At the DFT-LDA level, intermetallic Ti₂Co₃Ir (#31) (remark: doubtful: it includes the strain energy of another functional's geometry) shows an energy of mixing from TiIr2 and TiCo2 in the Pnma structure of -15.14 meV/atom.